Relaxed structures from a DFT study of atomic Co adsorbed on Co/Si-terminated CoSi(100) precovered with 15.4 Si per nm²

They can include metastable forms and reference structures, such as a clean host or a free molecule. Learned potentials proposed many of the starting structures, and made any amorphous part.

A slab (Co65Si88), relaxed in rev-vdW-DF2 with the first 64 atoms held:
153
Lattice="12.4992 0 0 0 12.4992 0 0 0 22.5" pbc="T T F"
Co 0 2.219 6
Co 6.25 2.219 6
Co 3.125 5.344 6
Co 9.374 5.344 6
Co 0 8.469 6
Co 6.25 8.469 6
Co 3.125 11.594 6
Co 9.374 11.594 6
Si 0.983 0 6.055
Si 7.232 0 6.055
Si 4.107 3.125 6.055
Si 10.357 3.125 6.055
Si 0.983 6.25 6.055
Si 7.232 6.25 6.055
Si 4.107 9.374 6.055
Si 10.357 9.374 6.055
Si 4.687 0.58 6.874
Si 10.937 0.58 6.874
Co 2.468 1.562 6.929
Co 8.718 1.562 6.929
Si 1.562 3.704 6.874
Si 7.812 3.704 6.874
Co 5.593 4.687 6.929
Co 11.842 4.687 6.929
Si 4.687 6.829 6.874
Si 10.937 6.829 6.874
Co 2.468 7.812 6.929
Co 8.718 7.812 6.929
Si 1.562 9.954 6.874
Si 7.812 9.954 6.874
Co 5.593 10.937 6.929
Co 11.842 10.937 6.929
Co 4.687 2.468 8.21
Co 10.937 2.468 8.21
Co 1.562 5.593 8.21
Co 7.812 5.593 8.21
Co 4.687 8.718 8.21
Co 10.937 8.718 8.21
Co 1.562 11.842 8.21
Co 7.812 11.842 8.21
Si 0.58 1.562 8.264
Si 6.829 1.562 8.264
Si 3.704 4.687 8.264
Si 9.954 4.687 8.264
Si 0.58 7.812 8.264
Si 6.829 7.812 8.264
Si 3.704 10.937 8.264
Si 9.954 10.937 8.264
Co 5.344 0 9.139
Co 11.594 0 9.139
Si 3.125 0.983 9.084
Si 9.374 0.983 9.084
Co 2.219 3.125 9.139
Co 8.469 3.125 9.139
Si 0 4.107 9.084
Si 6.25 4.107 9.084
Co 5.344 6.25 9.139
Co 11.594 6.25 9.139
Si 3.125 7.232 9.084
Si 9.374 7.232 9.084
Co 2.219 9.374 9.139
Co 8.469 9.374 9.139
Si 0 10.357 9.084
Si 6.25 10.357 9.084
Co 0.001 2.202 10.441
Co 6.244 2.203 10.415
Co 3.15 5.345 10.433
Co 9.378 5.327 10.425
Co 0.026 8.463 10.436
Co 6.236 8.468 10.437
Co 3.112 11.584 10.447
Co 9.365 11.575 10.433
Si 0.978 0.001 10.487
Si 4.116 3.134 10.468
Si 10.366 3.119 10.486
Si 1.006 6.253 10.469
Si 7.238 6.252 10.467
Si 4.11 9.387 10.496
Si 10.366 9.378 10.46
Si 7.23 12.488 10.47
Si 4.669 0.579 11.299
Si 10.928 0.579 11.295
Co 8.739 1.548 11.294
Co 2.468 1.584 11.348
Si 1.562 3.711 11.281
Si 7.813 3.7 11.268
Co 5.622 4.698 11.331
Si 4.707 6.841 11.318
Si 10.942 6.795 11.267
Co 8.719 7.807 11.315
Si 1.561 9.958 11.322
Si 7.806 9.952 11.294
Co 11.847 4.683 11.355
Co 2.519 7.833 11.359
Co 5.59 10.96 11.368
Co 11.83 10.951 11.373
Co 4.711 2.444 12.645
Co 1.624 5.564 12.62
Co 7.85 5.588 12.646
Co 10.963 8.629 12.582
Si 6.833 1.524 12.674
Co 10.984 2.437 12.708
Si 3.775 4.657 12.715
Si 0.619 7.761 12.683
Si 6.834 7.791 12.727
Co 4.715 8.74 12.737
Si 9.917 10.865 12.731
Co 1.522 11.823 12.71
Co 7.789 11.842 12.694
Si 0.586 1.51 12.751
Si 9.965 4.637 12.76
Si 3.698 10.919 12.773
Si 9.339 0.921 13.428
Co 8.44 3.027 13.443
Si 9.401 7.161 13.432
Si 3.064 0.942 13.469
Si 0.018 4.04 13.473
Si 6.309 4.066 13.455
Si 3.211 7.214 13.508
Co 8.444 9.263 13.529
Si 12.405 10.27 13.516
Si 6.279 10.351 13.487
Co 2.203 3.115 13.598
Co 5.335 6.199 13.622
Co 2.138 9.39 13.634
Co 11.436 12.417 13.637
Co 5.213 0.025 13.673
Co 11.518 6.19 13.655
Co 1.31 7.164 14.807
Si 5.42 2.271 14.897
Si 2.34 5.068 14.861
Si 11.664 8.254 14.859
Si 7.698 6.023 14.964
Si 1.781 11.313 15.023
Si 11.603 1.817 15.088
Si 5.081 8.946 15.121
Si 7.937 12.116 15.106
Si 9.726 3.218 15.346
Si 7.398 8.303 15.415
Si 10.191 11.317 15.448
Si 7.743 1.977 15.5
Si 10.161 5.561 15.552
Si 3.774 12.427 15.628
Si 3.142 2.239 15.7
Si 0.951 3.203 15.724
Si 4.304 5.92 15.737
Si 9.601 9.076 15.683
Si 0.021 5.552 15.788
Si 5.777 11.237 15.79
Si 6.154 4.529 15.917
Si 1.122 9.178 16.009
Si 12.253 12.251 16.064
Si 3.146 7.954 16.208

A slab (Co65Si88), relaxed in rev-vdW-DF2 with the first 64 atoms held:
153
Lattice="12.4992 0 0 0 12.4992 0 0 0 22.5" pbc="T T F"
Co 0 2.219 6
Co 6.25 2.219 6
Co 3.125 5.344 6
Co 9.374 5.344 6
Co 0 8.469 6
Co 6.25 8.469 6
Co 3.125 11.594 6
Co 9.374 11.594 6
Si 0.983 0 6.055
Si 7.232 0 6.055
Si 4.107 3.125 6.055
Si 10.357 3.125 6.055
Si 0.983 6.25 6.055
Si 7.232 6.25 6.055
Si 4.107 9.374 6.055
Si 10.357 9.374 6.055
Si 4.687 0.58 6.874
Si 10.937 0.58 6.874
Co 2.468 1.562 6.929
Co 8.718 1.562 6.929
Si 1.562 3.704 6.874
Si 7.812 3.704 6.874
Co 5.593 4.687 6.929
Co 11.842 4.687 6.929
Si 4.687 6.829 6.874
Si 10.937 6.829 6.874
Co 2.468 7.812 6.929
Co 8.718 7.812 6.929
Si 1.562 9.954 6.874
Si 7.812 9.954 6.874
Co 5.593 10.937 6.929
Co 11.842 10.937 6.929
Co 4.687 2.468 8.21
Co 10.937 2.468 8.21
Co 1.562 5.593 8.21
Co 7.812 5.593 8.21
Co 4.687 8.718 8.21
Co 10.937 8.718 8.21
Co 1.562 11.842 8.21
Co 7.812 11.842 8.21
Si 0.58 1.562 8.264
Si 6.829 1.562 8.264
Si 3.704 4.687 8.264
Si 9.954 4.687 8.264
Si 0.58 7.812 8.264
Si 6.829 7.812 8.264
Si 3.704 10.937 8.264
Si 9.954 10.937 8.264
Co 5.344 0 9.139
Co 11.594 0 9.139
Si 3.125 0.983 9.084
Si 9.374 0.983 9.084
Co 2.219 3.125 9.139
Co 8.469 3.125 9.139
Si 0 4.107 9.084
Si 6.25 4.107 9.084
Co 5.344 6.25 9.139
Co 11.594 6.25 9.139
Si 3.125 7.232 9.084
Si 9.374 7.232 9.084
Co 2.219 9.374 9.139
Co 8.469 9.374 9.139
Si 0 10.357 9.084
Si 6.25 10.357 9.084
Co 6.245 2.201 10.447
Co 12.497 2.199 10.435
Co 3.149 5.327 10.419
Co 9.381 5.323 10.434
Si 0.997 6.261 10.426
Co 0.009 8.475 10.417
Co 6.265 8.475 10.416
Co 3.121 11.604 10.446
Si 0.976 0 10.504
Si 4.118 3.125 10.487
Si 10.36 3.103 10.471
Si 7.244 6.251 10.482
Si 4.119 9.404 10.475
Si 10.358 9.388 10.489
Co 9.364 11.588 10.455
Si 7.223 12.486 10.505
Si 4.676 0.586 11.333
Si 10.932 0.559 11.31
Si 1.575 3.699 11.252
Si 7.808 3.707 11.289
Co 5.618 4.694 11.345
Co 11.855 4.708 11.296
Si 4.715 6.819 11.275
Si 10.944 6.842 11.265
Co 2.48 7.81 11.271
Co 8.723 7.805 11.329
Si 7.814 9.942 11.312
Si 1.572 9.976 11.288
Co 2.469 1.582 11.358
Co 8.715 1.561 11.357
Co 11.833 10.949 11.389
Co 5.585 10.963 11.402
Co 1.597 5.565 12.568
Co 4.705 8.683 12.563
Co 10.997 8.681 12.648
Si 6.8 1.5 12.735
Co 10.946 2.389 12.671
Co 4.693 2.479 12.71
Si 10.015 4.646 12.686
Si 3.737 4.655 12.742
Co 7.856 5.586 12.679
Si 0.637 7.766 12.692
Co 7.778 11.78 12.73
Co 1.552 11.851 12.724
Si 0.586 1.532 12.774
Si 6.814 7.8 12.774
Si 3.708 10.913 12.807
Si 9.951 10.871 12.823
Si 0.021 4.041 13.346
Si 3.162 7.156 13.351
Si 9.433 7.183 13.434
Si 9.332 0.901 13.469
Si 3.096 0.999 13.474
Si 6.263 4.069 13.485
Co 8.475 9.244 13.548
Co 2.254 9.254 13.464
Si 0.046 10.194 13.462
Si 6.253 10.212 13.549
Co 8.423 3.112 13.55
Co 5.311 6.178 13.631
Co 11.603 6.271 13.57
Co 2.13 3.195 13.666
Co 11.511 12.402 13.74
Co 5.222 12.455 13.706
Si 1.861 5.321 14.846
Co 10.917 4.135 14.889
Si 8.86 4.986 14.9
Si 11.242 1.888 15.024
Si 5.195 2.604 15.129
Si 7.096 6.437 15.144
Si 11.713 7.996 15.095
Si 1.29 11.632 15.114
Si 7.818 12.149 15.085
Si 7.479 1.963 15.324
Si 3.434 8.712 15.398
Si 9.786 9.26 15.497
Si 10.184 11.562 15.544
Si 3.592 12.333 15.535
Si 3.825 6.382 15.577
Si 1.162 9.316 15.635
Si 2.914 2.166 15.703
Si 0.745 3.239 15.687
Si 7.574 8.648 15.686
Si 5.512 9.817 15.777
Si 12.207 5.699 15.934
Si 5.553 4.905 15.976
Si 9.416 2.943 16.182
Si 12.079 0.208 16.401
Si 5.786 12.039 16.454

A slab (Co64Si88), relaxed in rev-vdW-DF2 with the first 64 atoms held:
152
Lattice="12.4992 0 0 0 12.4992 0 0 0 22.5" pbc="T T F"
Co 0 2.219 6
Co 6.25 2.219 6
Co 3.125 5.344 6
Co 9.374 5.344 6
Co 0 8.469 6
Co 6.25 8.469 6
Co 3.125 11.594 6
Co 9.374 11.594 6
Si 0.983 0 6.055
Si 7.232 0 6.055
Si 4.107 3.125 6.055
Si 10.357 3.125 6.055
Si 0.983 6.25 6.055
Si 7.232 6.25 6.055
Si 4.107 9.374 6.055
Si 10.357 9.374 6.055
Si 4.687 0.58 6.874
Si 10.937 0.58 6.874
Co 2.468 1.562 6.929
Co 8.718 1.562 6.929
Si 1.562 3.704 6.874
Si 7.812 3.704 6.874
Co 5.593 4.687 6.929
Co 11.842 4.687 6.929
Si 4.687 6.829 6.874
Si 10.937 6.829 6.874
Co 2.468 7.812 6.929
Co 8.718 7.812 6.929
Si 1.562 9.954 6.874
Si 7.812 9.954 6.874
Co 5.593 10.937 6.929
Co 11.842 10.937 6.929
Co 4.687 2.468 8.21
Co 10.937 2.468 8.21
Co 1.562 5.593 8.21
Co 7.812 5.593 8.21
Co 4.687 8.718 8.21
Co 10.937 8.718 8.21
Co 1.562 11.842 8.21
Co 7.812 11.842 8.21
Si 0.58 1.562 8.264
Si 6.829 1.562 8.264
Si 3.704 4.687 8.264
Si 9.954 4.687 8.264
Si 0.58 7.812 8.264
Si 6.829 7.812 8.264
Si 3.704 10.937 8.264
Si 9.954 10.937 8.264
Co 5.344 0 9.139
Co 11.594 0 9.139
Si 3.125 0.983 9.084
Si 9.374 0.983 9.084
Co 2.219 3.125 9.139
Co 8.469 3.125 9.139
Si 0 4.107 9.084
Si 6.25 4.107 9.084
Co 5.344 6.25 9.139
Co 11.594 6.25 9.139
Si 3.125 7.232 9.084
Si 9.374 7.232 9.084
Co 2.219 9.374 9.139
Co 8.469 9.374 9.139
Si 0 10.357 9.084
Si 6.25 10.357 9.084
Co -0.001 2.205 10.429
Co 6.248 2.204 10.436
Co 3.121 5.33 10.42
Co 9.38 5.34 10.435
Co 6.266 8.48 10.414
Co 12.494 8.462 10.421
Co 3.134 11.599 10.434
Co 9.369 11.583 10.446
Si 0.982 0 10.479
Si 4.118 3.13 10.49
Si 10.358 3.12 10.492
Si 0.976 6.24 10.461
Si 7.24 6.259 10.478
Si 4.119 9.403 10.469
Si 10.356 9.373 10.499
Si 7.229 12.49 10.502
Si 4.703 0.585 11.323
Si 10.944 0.559 11.308
Co 8.732 1.545 11.323
Co 2.499 1.566 11.315
Si 1.565 3.7 11.282
Si 7.818 3.712 11.275
Co 5.605 4.7 11.331
Si 4.697 6.82 11.275
Si 10.945 6.819 11.301
Co 2.47 7.807 11.268
Co 8.73 7.802 11.336
Si 1.566 9.962 11.273
Si 7.822 9.957 11.306
Co 11.83 4.686 11.37
Co 11.831 10.935 11.388
Co 5.598 10.963 11.39
Co 1.569 5.579 12.643
Co 4.701 8.7 12.558
Si 0.613 1.522 12.721
Co 10.988 2.406 12.686
Co 4.729 2.471 12.703
Co 7.829 5.634 12.675
Si 0.625 7.764 12.699
Co 11.001 8.658 12.687
Co 1.575 11.845 12.654
Co 7.786 11.83 12.734
Si 6.828 1.516 12.769
Si 3.721 4.658 12.75
Si 9.962 4.665 12.796
Si 6.8 7.817 12.758
Si 3.722 10.909 12.795
Si 9.954 10.889 12.811
Si 3.146 7.167 13.341
Si 3.132 0.941 13.417
Si 9.391 0.922 13.446
Co 8.458 3.053 13.437
Si 6.311 4.09 13.429
Co 2.194 3.072 13.518
Si 0.034 4.002 13.456
Si 9.419 7.16 13.482
Co 2.246 9.275 13.452
Co 8.48 9.263 13.496
Si 0.073 10.24 13.468
Si 6.282 10.221 13.521
Co 5.255 6.207 13.606
Co 11.609 6.173 13.686
Co 5.249 12.421 13.727
Co 11.565 12.417 13.708
Si 7.408 6.311 14.925
Si 1.531 5.588 15.012
Si 11.66 8.454 15.048
Si 11.506 2.315 15.085
Si 1.301 11.843 15.06
Si 7.714 12.378 15.07
Si 5.349 2.766 15.168
Si 3.439 8.745 15.36
Si 7.618 2.179 15.472
Si 9.512 3.491 15.455
Si 10.119 5.771 15.488
Si 9.635 9.526 15.498
Si 10.117 11.823 15.481
Si 3.105 2.229 15.554
Si 3.77 6.409 15.578
Si 7.533 8.562 15.567
Si 3.628 12.423 15.578
Si 1.117 3.384 15.717
Si 1.232 9.575 15.651
Si 5.524 9.787 15.737
Si 5.652 5.062 15.832
Si 12.053 0.391 16.305
Si 12.218 6.541 16.254
Si 5.796 11.98 16.488
